[DFT (PBEsol)] cesium potassium zinc arsenide (CsKZn2As2) (space group P-3m1) (remark: without LO-TO splitting): top optical phonon = 238 cm-1
[HSE06+D3(BJ)] SbS2H (space group R3m) (remark: without LO-TO splitting): top optical phonon = 826 cm-1